According to HSE06 hybrid DFT, a Hf substitutional on Sc in tetragonal ScRh2Pt in P4/mmm, no. 123 (1-in-8 replacement) (remark: doubtful: it includes the strain energy of another functional's geometry) has a ΔE_sub of -0.50 eV. According to r2SCAN meta-GGA, a neutral Rh vacancy (site 5 of 5) in tetragonal CrFeRh14 in P4/mmm, no. 123 (32-atom simulation cell) (remark: doubtful) has a DOS within ~0.4 eV of EF of 1.192 states/eV per atom, a spin polarization near the Fermi level of 7.07 %, a total spin moment ms of the cell of 8.706 μ_B and a maximum local spin moment of 3.449 μ_B. According to HSE06 hybrid DFT, LaAuO in P4/nmm has a lattice parameter a of 4.045 Å, a c-axis length of 7.635 Å, a mass density of 9.354 g/cm^3, a ⟨dNN⟩ of 2.617 Å and a minimum interatomic distance of 2.363 Å. According to vdW-DF-C09, the (11-20) surface of Mg7Pd2Ag in P3m1 (9.2 Å film) (remark: doubtful: it includes the strain energy of another functional's geometry) has a surface energy per unit area of 0.92 J/m2.